DFT results

Crystal; Space group; Case; Theory; Remark; Result
glassy SiO_x at x = 1.75 (Si40O70 structural model); -; one Ar atom, at one cell's bottleneck, in a ring of 7 Si and 7 O atoms, centred 1.89 Å from the nearest atom of the undisturbed glass, closest contact Ar to O 2.57 Å; r2SCAN+rVV10; the glass is a bond-switching model; "hop distance over the barrier 5.0 Å; largest shift in position of a glass atom from before to after the hop 0.3 Å; energy barrier for that single jump from its higher-energy side at coarser settings 1.48 eV; energy barrier for that single jump from its lower-energy side at coarser settings 1.65 eV"
O vacancy with 2 N in place of 2 O beside it near the interface of amorphous Al2O3 on amorphous InGaZnO4; -; 6.4 Å into the amorphous InGaZnO4 from interface 1; HSE; "one site in one model; a metastable level; the glass itself may hold the carrier; includes a wider rearrangement of the stack; this method missed its lab check"; Fermi level above the amorphous InGaZnO4 VBM at which charge states +2 and +1 have equal formation energy 2.24 eV
hydrogenated amorphous silicon, with 10% H (modelled as H12Si108); -; reaction Si-Si + HF → Si-F + H-Si of one molecule with one Si-Si bond, at one 2.36 Å bond picked as typical, with the attacked Si bonded to 4 Si, and the leaving Si to 4 Si at angles of 88°, 102° and 111° to the bond, at the transition state; r2SCAN+rVV10; "a learned potential made the glass; the highest of 2 saddles"; "Bader effective charge of the Si being attacked 0.14 e; leaving Si Bader charge -0.06 e; Bader effective charge of the F atom originating from the molecule -0.75 e; AIM charge on the hydrogen atom being transferred -0.01 e"
In2O3 (amorphous); -; "In atom (bonded to 5 O; 3.82 Å from the defect) at an O vacancy holding one H (charge +1; as H on metal; the missing O was bonded to 4 In; nearest metals In at 1.8 Å, In at 2.6 Å, In at 2.6 Å, In at 3.6 Å and In at 3.6 Å)"; HSE06 on r2SCAN geometries; "such values missed their lab check, which had only other elements; a learned potential made the glass; includes a lasting rearrangement of the glass"; ¹¹⁵In nuclear quadrupole coupling constant (C_Q) 150 MHz
missing oxygen atom in amorphous In-Ga-Zn oxide with In, Ga and Zn in the atomic ratio 2:3:1; -; 174-atom sample no. 6; HISS + transition-state theory with r2SCAN prefactors; "a learned potential made the glass; not checked against measurements; the highest saddle's energy is only estimated; a lower path may be missing"; "Ea of defect diffusion in charge state +2, 100–400 °C 1.73 eV; log10 of the diffusion prefactor in cm²/s (charge +2, 100 to 400 °C) -0.5"
clean (0001) facet of Ru; -; "reaction HfCpCl3 → Hf(C5H5)Cl2* + Cl* (HfCpCl3 = trichloro(cyclopentadienyl)hafnium) at a full inhibitor layer of acetylacetone (enol) (bound by Hacac → C5H7O2* + ½ H2; 2.5 per nm²), less one molecule per cell,, 1.57 nm² cell, gas at 10 Pa"; transition-state theory on r2SCAN+rVV10; "not checked against measurements; an unconfirmed saddle; the inhibitors move aside, over an unknown barrier; with estimated vibrations"; "Arrhenius activation energy for reaction from the adsorbed state (250 °C) 0.40 eV; log10 of the first-order pre-exponential factor for reaction of the adsorbed species in s⁻¹ at 250 °C 13.1; log10 of the first-order rate constant for reaction of the adsorbed species, in s⁻¹, at 250 °C 9.3; lg(k_rev/s⁻¹), T = 250 °C 3.3; log10 of the site-normalised forward rate (s⁻¹) at 250 °C, reverse step neglected 4.1"
the gas-phase dissociative electron attachment e⁻ + MoBr4 → MoBr3 + Br⁻; -; -; r2SCAN-D4//ωB97X-D3(BJ); not checked against measurements; thermodynamic threshold (T = 0 K) -0.20 eV
α-MoCl2; -; -; optB88-vdW//rev-vdW-DF2; on a k-mesh that can miss the band edges; computed band gap Eg 2.52 eV
reaction in water from reactants Si(NH2)2(SiH3)(NHSiH3) and H3PO4 to products SiH3(NH2) and Si(NH2)2(SiH3)(OP(O)(OH)2); -; undissociated molecules at 1 mol/L in pure water, no explicit solvent; LC-ωPBE-D3(BJ)/SMD//B3LYP-D4; checked against only a few measurements; reaction Gibbs energy ΔrG at 25 °C -65.0 kJ mol⁻¹
reaction 1/2 [IrCl3]2(g) + 3/4 Si2H6(g) → Ir(s) + 3/2 SiCl2(g) + 9/4 H2(g); -; -; ωB97M-V with measured sublimation enthalpies; this method missed its lab check; reaction enthalpy at 298 K -2.85 eV
V_O filled by one H in amorphous InGaZnO4 (cooling rate = 270 K/ps); -; 23 sampled sites that can trap electrons, Fermi level at the conduction band minimum; r²SCAN; "a learned potential made the glass; not checked against measurements"; share of sites most stable in charge state +1 100 %
CH2CH* dissociation to C2H2* and H* on NiSi(010) with mixed Ni/Si termination (indexed with b < a < c); -; -; harmonic transition-state theory on optB88-vdW//rev-vdW-DF2; the same calculation in rev-vdW-DF2 missed its lab check on barriers; "log₁₀ of the forward rate constant kf (s⁻¹) at 200 °C 6.1; log₁₀ of the forward rate constant kf (s⁻¹) at 300 °C 7.3; log₁₀ of the forward rate constant kf (s⁻¹) at 400 °C 8.2; log10(k_rev/s⁻¹) at 300 °C, per site at unit coverages 6.1"
gas-phase dissociative electron attachment e⁻ + BaMe2 → BaMe⁻ + CH3; -; -; PBE0-D3(BJ)//ωB97X-D3(BJ); not checked against measurements; thermodynamic threshold (T = 0 K) 1.24 eV
Ba-doped monoclinic HfO2 (P21/c) with Ba on 9.38% of cation sites and charge-compensating vacancies on 4.69% of O sites; -; stress-free, one quasi-random Hf29Ba3O61 cell; r2SCAN+rVV10; -; "mass per unit volume 9.668 g/cm³; effective phonon frequency of the polar modes 319 1/cm"
reaction SiH(NH2)2(g) → Si(NH2)2(g) + H(g); -; -; r2SCAN-D4//ωB97X-D3(BJ); not checked against measurements; BDE at 0 K 1.90 eV
[Cr(C6H5N3)(OH)(H2O)4]2+ in water; -; "octahedral, quartet, ligand bound by 1 ring N, protonated at ring N; ligand, in any protonation state: benzotriazole"; ωB97M-V/SMD//B3LYP-D4 with no outer waters; -; "intrinsic atomic orbital partial charge on chromium 1.53 e; intrinsic atomic orbital charge on the benzotriazole ligand 0.27 e; average IAO charge per water ligand 0.18 e; net IAO charge on coordinated hydroxide -0.53 e; most positive IAO partial charge among the hydrogen atoms 0.447 e; spin population ρs(Cr) 2.91"
amorphous In-Ga-O with In:Ga = 1:5; -; "O atom (bonded to 3 Ga; 2.62 Å from the defect) at an O vacancy (charge 0; the missing O was bonded to 4 Ga; nearest metals Ga at 1.3 Å, Ga at 1.6 Å, Ga at 2.3 Å, Ga at 2.3 Å and Ga at 3.4 Å)"; r²SCAN; "such values missed their lab check; a learned potential made the glass"; "nuclear quadrupole coupling constant C_Q of ¹⁷O 5.60 MHz; asymmetry parameter η of the electric field gradient tensor 0.12"
gas-phase reaction Ta(NEtMe)5 + NH3 → Ta(NH2)(NEtMe)4 + HNEtMe; -; -; ωB97M-V//PBE0-D3(BJ); "not checked against measurements; the barrier from the reactants' complex may be much higher"; "one-step activation enthalpy at 298 K relative to the separated reactants 24.2 kJ mol⁻¹; Gibbs free energy of activation at 298 K and 1 bar (one step, relative to separated reactants) 75 kJ mol⁻¹; Gibbs free energy of activation at 500 K and 1 bar (one step, relative to separated reactants) 108 kJ mol⁻¹; Gibbs free energy of activation at 700 K and 1 bar (one step, relative to separated reactants) 141 kJ mol⁻¹"
O-site Cl in amorphous In-Zn mixed oxide ([In]:[Zn] = 1:2); -; mean over sites; DD-PBE0; "a learned potential made the glass; not checked against measurements; the sites that gave a value needn't be typical"; "ΔE_rxn of O vacancy filling (½Cl2 reference, charge 0 → +1, EF = EC, negative when favored) -1.38 eV; ΔE_rxn of O vacancy filling (½Cl2 reference, charge +2 → +1, EF = EC, negative when favored) -1.94 eV"
zinc-blende GaAs; F-43m; O on As's site, charge 0, spin 1/2, about C3v symmetry, nucleus: As with 4 Ga at 2.45 to 2.46 Å, 6.21 Å from the atom with the most spin, mean of 3 alike; PBEsol on HSE06 geometries; this charge is never the stable one; "CQ(⁷⁵As) -3.40 MHz; Voronoi spin population of the atom 0.017 electrons"
gaseous Al3(NMe2)3H6 in the saturated vapor over solid Al3(NMe2)3H6; -; molecular crystal, space group P21/c, 4 formula units per primitive cell; r2SCAN-D4//rev-vdW-DF2; "the same calculation in rev-vdW-DF2 missed its lab check on differences between like compounds; melting and decomposition are ignored; this method overstates metal-organics' vapor pressures, on average over tenfold"; yi at T_sat(1 Torr) 1
amorphous SiO2 with 4.1×10¹⁴ OH/cm²; -; "reaction O-H* + O-Zr(NMe2)3* → (O)2Zr(NMe2)2* + HNMe2 (later ligand exchange; following O-H* + Zr(NMe2)4 → O-Zr(NMe2)3* + HNMe2; the grafted Zr is bonded to one O of the surface), 1.45 nm² cell"; rev-vdW-DF2//r2SCAN+rVV10; "r2SCAN+rVV10 missed its lab check on barriers; may be largely strain; one patch of a glass that a learned potential made; other bonds change too"; "reverse activation barrier measured from the adsorbed final state 1.78 eV; overall energy barrier including desorption (largest rise from any state to a later one) 0.73 eV"
gas-phase dissociation MoO2Et⁻ (rearranged) → Mo(O)Et⁻ + O; -; -; ωB97M-V//ωB97X-D3(BJ); "not checked against measurements; a ground state's spin is unsure"; D(0 K) 8.35 eV
breakup of a free As(CF3) molecule into atomic arsenic and CF3⁻ on electron capture; -; -; B2GP-PLYP-D3(BJ)//ωB97X-D3(BJ); not checked against measurements; thermodynamic threshold (T = 0 K) 0.60 eV
Mo((CH3)3CNH)(NH) adsorbed on Mo/N-terminated β-Mo2N(001); -; -; rev-vdW-DF2; this method missed its lab check; formation energy relative to Mo(s), CH4(g), NH3(g) and H2(g) 1.30 eV
ZnO in the P63mc structure containing 8.8×10²⁰ antimony impurities per cubic centimeter on 2.08% of the zinc lattice positions; -; periodic array of neutral dopants, at the undoped r2SCAN lattice, site symmetry 3m; r²SCAN; "not checked against measurements; another form is close in energy, and other methods may prefer it"; spin-orbit-induced change in the band-filling energy EF − Ec of the undoped host at equivalent rigid-band electron doping 0.000 eV
bare CoSi2(111), ending in a Si-Co-Si trilayer; -; "surface Co atom (bonded to 7 Si, and to In of the adsorbate; 0.6 Å below the adsorbate-free surface's top heavy atom) beside reacted InCl3 (split into Cl2In (on Co and Si) and Cl (on Co and Si)), coverage 0.91 per nm²"; RPBE ΔSCF on r2SCAN+rVV10 geometries; "its lab check passed, but had no case like this; its calibration, in a metal, may not carry over; other products may be lower"; binding energy Eb of the cobalt 2p3/2 level with respect to the Fermi energy after calibration to one experimental line 778.45 eV
dissociation of MoO((CH3)3CN)* into Mo((CH3)3CN)* and O* on the Mo(110) surface; -; -; r2SCAN+rVV10//rev-vdW-DF2; "this method puts whole depositions too far uphill; a ligand is bound by another atom than usual; a bond is so stretched that an adsorbate may be little more than its pieces"; energy of reaction with all species adsorbed separately -0.10 eV
a-In-Ga-O (In:Ga = 1:2) containing an H_i defect; -; mean over 9 sites with 1 In + 1 Ga around the hydroxyl's O, Fermi level at the conduction band minimum, against ½H2; HSE; "a learned potential made the glass; not checked against measurements"; formation energy of the defect in the +1 charge state -0.58 eV
formation of the neutral complex [Co(C2H2O2S)(H2O)4] from [Co(H2O)6]²⁺ and C2H2O2S²⁻ with release of 2 H2O in aqueous solution; -; ligand, in any protonation state: thioglycolate; ωB97M-V/C-PCM//B3LYP-D4 with no outer waters; the same calculation in ωB97M-V/SMD missed its lab check; decadic logarithm of the complexation constant at 25 °C 24.0
rock salt Al0.83Sc0.17N with compensating vacancies on 2.08% of the cation sites and compensating vacancies on 2.08% of the N sites; -; stress-free, one quasi-random Al39Sc8N47 cell; HSE06 on r2SCAN+rVV10 geometries; this method missed its lab check; computed band gap Eg (counting any defect levels) 2.52 eV
wurtzite GaN; P63mc; interstitial Si; HSE; "a lower state may be missing; the host's gap may be too narrow; this method missed its lab check"; "(+4/+2) level relative to the valence band maximum 1.58 eV; (+4/+2) level's depth below the conduction band minimum 1.63 eV; (+2/0) level relative to the valence band maximum 2.91 eV; (+2/0) level's depth below the conduction band minimum 0.31 eV"